Simulation summary

A neutral Pb interstitial in K2PbCr2O8 (R-3m) (26-atom cell) was studied in LDA, where its net spin moment of the cell equals 2 μB and its largest spin moment on one atom equals 0.836 μB.